According to DFT-PBEsol, K2H4CoTe2O10 (P-1) (remark: doubtful) has an onset of the high-absorption region (α ≥ 10/μm) of 0.907 eV, a R at 589 nm of 6.015 %, a refractive index n (λ = 589 nm) of 1.570 and a 193 nm extinction coefficient of 0.551.
At the DFT-HSE06 level, Ba2Pd6GeAs (R-3m) shows a K0 of 87 GPa.